Computed values

crystal & case & theory & remark & highest harmonic wavenumber of H [cm-1] & Bader charge of H [e] \\
\hline
H at an interstitial site in a-InGaZnO$_4$ & charge -1, with H bonded to In at 1.80 Å, In at 2.16 Å, and 2.48 Å from the nearest O & r2SCAN & a learned potential made the glass; this method's wavenumbers just missed their lab check & 1584 & -0.44 \\